IrI on the Si-terminated IrSi(011) surface (axes b < a < c); RPBE//rev-vdW-DF2 (remark: the same calculation in rev-vdW-DF2 missed its lab check); energy of formation from Ir(s), HI(g) and H₂(g) -0.44 eV
alpha-Ga2O3 (R-3c), Pb on Ga's site; DFT (r2SCAN); unpaired-spin count for q = +1 0.0; unpaired-spin count for q = 0 1; unpaired-spin count for q = -1 0.0; Pb local moment for q = 0 (PAW sphere) 0.26 Bohr magnetons
amorphous In-Ga-Zn oxide (In:Ga:Zn = 1:3:6), 84 O atoms, defect-free, quenched sample 3; DFT (r2SCAN) (remark: not checked against measurements; a learned potential made the glass); SD over atoms of the O 1s chemical shift (initial state) 0.32 eV; initial-state min(E_B) − ⟨E_B⟩ for O 1s -0.68 eV; maximum initial-state O 1s binding-energy shift relative to the mean over these atoms 1.12 eV
a 3-atom W cluster on Si(111), with one H on each top Si atom, lowest form found, including any reaction with the surface; r2SCAN+rVV10 (remark: it reacts with the surface, and a lower structure may well be missing); minimum intra-cluster W-W bond length 2.42 Å; nearest-neighbour distance to surface H 1.72 Å; Bader net charge on the supported cluster (positive = electron-deficient) 1.71 e; net Hirshfeld spin moment of the cluster 0.0 Bohr magnetons; adhesion energy relative to the free cluster frozen in its supported geometry (positive = bound) 8.96 eV
Si₀.₅Ge₀.₅(100) fully covered by OH–Si–Ge–H dimers, with the adsorbates on alternating sides of the row, etch step (*Ge)2(*GeH)Si(OH) + HCl(g) → (*Ge)2(*GeH)SiCl + H2O(g) (HCl replacing OH), reacting Si: initial d(Si-O) = 1.66 Å, d(Si-Ge) = 2.39, 2.39, 2.46 Å, 1.66 Å bond broken, 1.22 nm² supercell; r2SCAN+rVV10 (remark: one random arrangement of the alloy); outward dipole moment of the cell at the TS relative to the unreacted surface -0.11 e Å; transition-state Hirshfeld charge of the reacting silicon atom 0.16 e; transition-state Hirshfeld charge of the reacting oxygen atom -0.14 e; transition-state Hirshfeld charge of the reacting chlorine atom -0.23 e; transition-state Hirshfeld charge of the reacting hydrogen atom 0.15 e; shift in the out-of-plane dipole per cell relative to the pre-step surface (positive toward vacuum, after reaction and loss of any volatile product) -0.12 e Å
magnesium monoxide, As_O; G0W0 from r2SCAN + r2SCAN relaxation energies (remark: the host's gap may be too narrow; not converged with the cell's size; not checked against measurements); (0/-1) CTL above the VBM 4.15 eV
am-InGaZnO₄, O atom (bonded to 3 In and 1 Ga; to 2 In and 1 Ga without the defect; 3.44 Å from the defect) at interstitial H (charge -1; as a hydroxyl; nearest metals Zn at 2.4 Å, Zn at 2.6 Å, In at 2.8 Å, In at 2.8 Å and In at 2.9 Å); HSE06 on r2SCAN geometries (remark: such values missed their lab check; a learned potential made the glass; it may ionize in a larger cell; metals trap two of the electrons, and in HSE06 such forms are almost never as stable as charge +1); ¹⁷O quadrupole coupling constant (C_Q) 2.31 MHz
clean (110) surface of molybdenum, F atom (bonded to B, and to Mo of the surface; one of 3 alike) of intact adsorbed BF3, at a coverage of 0.89/nm²; RPBE ΔSCF on r2SCAN+rVV10 geometries (remark: its lab check passed, but had no case like this); F 1s core-electron binding energy (CEBE) from E_F on a scale anchored to one measured line 686.04 eV
dinickel silicide (Pnma); RPBE + Boltzmann transport (remark: the same calculation in r2SCAN missed its lab check); electron mean free path λ along a at 295 K, from the ρλ product and the phonon-limited resistivity 5.54 nm; b-axis electron mean free path at 295 K, ρλ/ρ_ph 6.15 nm; phonon-limited electron mean free path at 295 K along the c axis, calculated as ρλ divided by the phonon-limited resistivity 5.49 nm; a-axis electron mean free path at 295 K (current-weighted average) 6.64 nm; λ_e along b (current-weighted, T = 295 K) 7.33 nm; current-weighted electron MFP along c at 295 K 6.14 nm
single gas-phase pair of neutral Cl and Cr atoms, spin treatment: unrestricted, state: lowest found; scalar-relativistic MP2 (remark: unlike r2SCAN's); N_α − N_β at R = 0.8 Å 1; N_α − N_β at R = 0.9 Å 1
InP (F-43m) with Se replacing 3.12% of the P atoms (6.1×10²⁰ cm⁻³), neutral dopant repeated periodically, cell clamped at the dopant-free r2SCAN+rVV10 lattice, SO coupling ignored; LAK on r2SCAN geometries (remark: not checked against measurements); change in VBM energy due to doping, with the host atom cores as reference -0.058 eV; unfolded weight at the valence band edge E_v 99 %; Se contribution to the valence band maximum 1.4 %; ΔE_C on doping (host-core aligned) -0.087 eV; Bloch spectral weight of the CB edge 98 %; Se character of the CBM 1.8 %
vapor-phase conversion of Nb(CH₃)₃Cl₂ and SiH₃ into Nb(CH₃)₃Cl and SiH₃Cl by an abstraction mechanism; PBE0-D3(BJ) on a saddle from the learned potential OrbMol-v2 (remark: not checked against measurements; DFT didn't confirm this saddle); relative electronic energy of the doublet TS (separated reactants = 0) -59.7 kJ/mol
B2 MgTl, at the r2SCAN equilibrium geometry; r2SCAN + SOC; ρ₀ × λ, isotropic constant electron mean free path 10.1 ×10⁻¹⁶ Ω m²
atomic O adsorbed on α-quartz SiO2(0001) with 9.7 geminal silanols per nm², surface coverage 0.70 /nm²; r2SCAN+rVV10 (remark: at best metastable, as a reacted form is lower in r2SCAN+rVV10; a bond of the surface opens); substrate deformation energy E_def,sub 3.74 eV; interaction energy between the deformed adsorbate and the deformed surface -4.81 eV; E_ads,nl (nonlocal dispersion part of the adsorption energy) -0.08 eV; change in vibrational zero-point energy (ZPE) due to adsorption 0.10 eV; highest harmonic vibrational frequency of the adsorbate 955 cm⁻¹
the reaction SiH3N(CH3)2* → SiH2N(CH3)2* + H* on Si-terminated tetragonal MoSi2(112) precovered with 12.1 O per nm², 1.24 nm² cell; harmonic transition-state theory on RPBE//rev-vdW-DF2 (remark: the surface itself rearranges; the layer has a lower arrangement that the search missed; may include a further rebuilding of the surface; may be too fast, as any rise to the separated fragments isn't counted); log10 of the forward rate constant in s⁻¹ at 200 °C 2.7; log10 of the forward rate constant in s⁻¹ at 300 °C 4.6; log10 of the forward rate constant in s⁻¹ at 400 °C 6.0
sandwich of non-crystalline Al₂O₃ between molybdenum (110) slabs enriched in oxygen by 6.2 atoms per nm², Al atom (bonded to 4 O at 1.77 to 1.79 Å; 3.2 Å into the amorphous Al2O3 from the electrode's outer plane) in a stack; PBEsol ΔSCF on r2SCAN geometries (remark: atoms' shifts narrowly missed their lab check; one small model of the interface; the stack has a lower, rebuilt form; the shift's zero is unsure by a few tenths of an eV; the frozen core made Al's shifts 12% off in test molecules); E_B − ⟨E_B⟩ for Al 2p (average taken in amorphous Al₂O₃, 3–5.5 Å from the metal) 0.14 eV; initial-state Al 2p binding-energy shift, referenced to the average in the a-Al₂O₃ at 3–5.5 Å from the metal 0.30 eV; final-state part of the Al 2p CLS (vs. a-Al₂O₃ mean, 3–5.5 Å from the metal) -0.16 eV